Computed values

When Sn$_{3}$RhSr$_{3}$ in C2/m, monoclinic is calculated with r2SCAN, the elastic constant (C46) is 5.1 GPa.

When MoRu in Cmmm is calculated with r2SCAN, the colour CIELAB (L*) is 84, the colour CIELAB (a*) is 1, the colour CIELAB (b*) is -1 and the colour CIELAB (C*) is 1.

When Pd$_{4}$Mg$_{4}$Sc$_{3}$ in Immm, orthorhombic is calculated with r2SCAN, the width of hyperbolic range is 0.00 eV and the mean interband ε2 from 800 to 2500 nm is 47.

When K2ThPuSe4 in P2/m is calculated with HSE06, the calculated band gap is 0.00 eV.